When Al (Fm-3m) at ambient pressure is measured, a = 4.05 Å (298 K, 99.996% purity). We ran r2SCAN on aluminum [Fm-3m] (at a constant hydrostatic pressure of 4 GPa) and found that its lattice constant a is 3.936 Å.
We ran LDA on layered hexagonal (held flat) GaN with Sc on 8.33% of the cation sites (clamped to the wurtzite phase's (0001) plane at 0% biaxial strain, one quasi-random Ga44Sc4N48 cell) (remark: not checked against measurements) and found that its lattice constant a is 3.180 Å and its lattice constant c is 4.966 Å.
We ran PBEsol on polar Pca2₁ Hf0.5Zr0.5O2 containing Mg on 3.12% of cation sites together with compensating O-site vacancies on 1.56% of O sites ((001) film, biaxial strain ε = +3%, one quasi-random cation arrangement in a Zr16Hf15MgO63 cell) (remark: not checked against measurements) and found that its lattice constant a is 5.391 Å, its lattice constant b is 5.184 Å and its lattice constant c is 4.986 Å.
We ran r2SCAN+rVV10 on rutile TiO2 with 2 La for Ti and 1 O vacancy in 16 formula units (lowest arrangement found, stress-free, space group P1, the ideal rutile cell's axes a ≤ b) (remark: not checked against measurements; the rutile cell is partly reconstructed; the rutile cell can't hold a distortion that may lower it) and found that its lattice constant a is 4.652 Å, its lattice constant b is 4.721 Å, its lattice constant c is 3.111 Å, its volume per formula unit is 34.01 Å³ and its largest deviation of a cell angle from 90° is 4.9 degrees.
When layered hexagonal phase of AlN with a gadolinium cation fraction of 16.7%, constrained to stay flat (εxx = εyy = +2% referred to the wurtzite phase's (0001) plane, one SQS realization, Al40Gd8N48) is calculated with r2SCAN (remark: not checked against measurements), the lattice constant a is 3.297 Å and the lattice constant c is 4.636 Å.
We ran r2SCAN+rVV10 on perovskite SrTiO3 with 1 Ga for Ti and 1 Ta for Ti in 8 formula units (lowest arrangement found, stress-free, space group R3, pseudocubic axes a ≤ b ≤ c) (remark: not checked against measurements) and found that its lattice constant a is 3.908 Å, its lattice constant b is 3.908 Å, its lattice constant c is 3.908 Å, its volume per formula unit is 59.66 Å³, its mean bond angle at the anions that join octahedra is 170.6 degrees and its largest deviation of a cell angle from 90° is 0.1 degrees.
When LaLuO3 perovskite ((001) epilayer with -2% biaxial strain, sp. gr. P21/m, pseudocubic a ≤ b) is calculated with r2SCAN+rVV10 (remark: not checked against measurements), the lattice constant a is 4.067 Å, the lattice constant b is 4.067 Å, the lattice constant c is 4.225 Å, the volume per formula unit is 69.85 Å³, the mean bond angle at the anions that join octahedra is 143.0 degrees and the largest deviation of a cell angle from 90° is 1.6 degrees.
We ran r2SCAN+rVV10 on anatase TiO2 with 1 Y for Ti and 1 F for O in 16 formula units (lowest arrangement found, stress-free, space group Pm, the ideal anatase cell's axes a ≤ b) (remark: not checked against measurements) and found that its lattice constant a is 3.779 Å, its lattice constant b is 3.802 Å, its lattice constant c is 9.767 Å, its volume per formula unit is 35.08 Å³ and its largest deviation of a cell angle from 90° is 0.1 degrees.
When lanthanum-doped wurtzite Al0.75Sc0.25N (16.7% of cation sites) ((0001) film, biaxial strain ε = -3%, one quasi-random cation arrangement in an Al28Sc12La8N48 cell) is calculated with r2SCAN (remark: not checked against measurements), the lattice constant a is 3.269 Å and the lattice constant c is 5.374 Å.
We ran r2SCAN+rVV10 on scandium-doped wurtzite AlN (25% of cation sites) ((0001) film, biaxial strain ε = -3%, one quasi-random cation arrangement in an Al36Sc12N48 cell) (remark: not checked against measurements) and found that its lattice constant a is 3.124 Å and its lattice constant c is 5.141 Å.
We ran r2SCAN+rVV10 on the Ruddlesden-Popper form of Ba3Ti2O7 ((001) film at +2% biaxial strain, space group Fmm2, the ideal Ruddlesden-Popper cell's axes a ≤ b) (remark: not checked against measurements) and found that its lattice constant a is 4.090 Å, its lattice constant b is 4.090 Å, its lattice constant c is 20.897 Å, its volume per formula unit is 174.81 Å³ and its mean bond angle at the anions that join octahedra is 172.7 degrees.
We ran PBEsol on (Zn, W) co-doped layered hexagonal AlN with 25% Zn and 8.33% W on the cation sites, layers held flat (stress-free, Al32Zn12W4N48 SQS supercell, one configuration) (remark: not checked against measurements; an electronic state is unsure) and found that its lattice constant a is 3.352 Å and its lattice constant c is 4.302 Å.
When silicon [Fd-3m] (at a constant hydrostatic tensile stress of 2 GPa) is calculated with RPBE, the lattice constant a is 5.543 Å.
We ran PBEsol on GaN (wurtzite), Zn content 12.5% and Si content 12.5% of cation sites (stress-free, Ga36Zn6Si6N48 SQS supercell, one configuration) (remark: not checked against measurements) and found that its lattice constant a is 3.160 Å and its lattice constant c is 5.154 Å.
We ran LDA on AlN, layered hexagonal structure, planar layers (constrained) (lattice-matched in plane to wurtzite (0001), biaxially strained by 0%) (remark: not checked against measurements) and found that its lattice constant a is 3.088 Å and its lattice constant c is 4.344 Å.
When w-AlN:(Ca,O) with Ca substituting 8.33% of cations and O substituting 8.33% of anions (stress-free, Al44Ca4N44O4 SQS supercell, one configuration) is calculated with r2SCAN (remark: not checked against measurements), the lattice constant a is 3.161 Å and the lattice constant c is 5.008 Å.